Calculated properties

orthorhombic O4PtSn(010) surface [Cmmm], 13.2-Å-thick slab
functional: r2SCAN meta-GGA
surface energy per unit area: 1.28 J m⁻²